Computed values

rev-vdW-DF2 predicts that a 2D sheet of ordered GeS$_{0.5}$Se$_{0.5}$ (Pmc2$_{1}$, orthorhombic) (3 layers) has a cleavage energy E$_{cl}$ of 0.51 J/m^2.